Within PBEsol ΔSCF on r²SCAN+rVV10 geometries, a C atom (bonded to 3 H and N; the higher in binding energy of 2 such; one of 2 alike) of gaseous bis(1-dimethylamino-2-methyl-2-propoxo)germanium (Ge(dmamp)2) (isolated molecule) is found to have an E_B(C 1s) (E_vac = 0, calibrated to one experimental line) of 291.10 eV and a C 1s core-level shift with respect to C bound to 4 H atoms in gaseous CH4 of 0.26 eV.